r2SCAN meta-GGA predicts that HfZrCoCu (space group #38) has a magnitude of the Zr quadrupole coupling constant of 18.5 MHz, a highest NQR transition frequency for Zr of 5.37 MHz, an electric field gradient Vzz at Co of 4.87 ×10²¹ V/m², a η of the EFG at Co of 0.13, a magnitude of the Co quadrupole coupling constant of 49.4 MHz and a highest NQR transition frequency for Co of 10.6 MHz.
r2SCAN meta-GGA predicts that ScCo2SiC (space group #63) has a magnitude of the Co quadrupole coupling constant of 44.6 MHz, a highest NQR transition frequency for Co of 9.49 MHz, an electric field gradient Vzz at Si of 2.92 ×10²¹ V/m², a η of the EFG at Si of 0.20, an electric field gradient Vzz at C of -2.95 ×10²¹ V/m² and a η of the EFG at C of 0.57.
r2SCAN meta-GGA gives SrCaZn2Ga2 (space group P-3m1) a magnitude of the Ca quadrupole coupling constant of 1.27 MHz, a highest NQR transition frequency for Ca of 0.272 MHz, an electric field gradient Vzz at Zn of 6.73 ×10²¹ V/m², a η of the EFG at Zn of 0.00, a magnitude of the Zn quadrupole coupling constant of 19.9 MHz and a highest NQR transition frequency for Zn of 5.96 MHz.
r²SCAN+rVV10 predicts that Cs3CaIn2Br9 (space group P-3m1) has a magnitude of the In quadrupole coupling constant of 11.4 MHz and a highest NQR transition frequency for In of 1.91 MHz.